Simulation summary

Formula; Symmetry; Case; Functional; Remark; Result
orthorhombic MnFeGe; No. 59; at 8 GPa; DFT-r2SCAN; -; "electronic DOS in a window of about ±0.2 eV centered on the Fermi energy 0.372 states/eV per atom; DOS spin polarization near EF -34.74 %; maximum local spin moment 3.196 μB"
1T-HfSe2; P-3m1; -; RPA@r2SCAN; -; total energy with respect to the Pnma structure -232.9 meV/atom
Ba2SnTiO6; P4/mmm; started as Pmm2; DFT (LDA); -; theoretical VBM–CBM gap 2.69 eV
Hf2GaN; R-3m; -; DFT-r2SCAN; -; "lattice constant a 3.196 Å; c lattice constant 20.72 Å; mass density 11.98 g/cm³; mean NN distance 2.393 Å"
tetragonal BaCoRhP₂; No. 119; -; PET-OMat-S (machine-learned potential); -; "C44 37.87 GPa; νH 0.311; longitudinal sound speed in the polycrystalline material 4.285 km s⁻¹; polycrystalline transverse sound velocity 2.244 km s⁻¹; elastic-constant Debye temperature TD 279.2 K"
Ca3Ir2O6; R-3c; -; DFT-r2SCAN; -; cell volume per atom 12.4 Å³ per atom
Zr8SiC3; R-3m; at 12 GPa; DFT-r2SCAN; -; "lattice constant a 6.554 Å; c lattice constant 16.67 Å; mass density 6.378 g/cm³; mean NN distance 2.288 Å; shortest bond length from Zr to its first coordination sphere 2.264 Å; longest center-to-vertex distance in the Zr coordination polyhedron 2.473 Å"
Hg2GeSiP4; I-4; -; optB88-vdW; -; cell volume per atom 22.6 Å³ per atom
trigonal TaTi₂SiC₄; No. 156; -4.5% (101̄0) biaxial strain; DFT-r2SCAN; -; "c lattice constant 10.39 Å; mass density 6.067 g/cm³; mean NN distance 1.941 Å; shortest bond length from C to its first coordination sphere 1.842 Å; longest center-to-vertex distance in the C coordination polyhedron 2.086 Å; out-of-plane strain ε⊥ for the (101̄0) orientation 4.234 %"
orthorhombic FeInPb; No. 46; -; MACE-MPA-0 (machine-learned potential); -; cell volume per atom 21.0 Å³ per atom
tetragonal BaLa₂PdO₅; No. 127; -; DFT-HSE06; -; "theoretical direct gap Eg,dir 4.357 eV; median photon energy hν for optical transitions 9.153 eV"
triclinic C₈H₂₀Cu₂I₂N₄S₄; No. 2; at 2 GPa; r2SCAN+D3(BJ); doubtful; mh* (harmonic average over directions) 5.426 m₀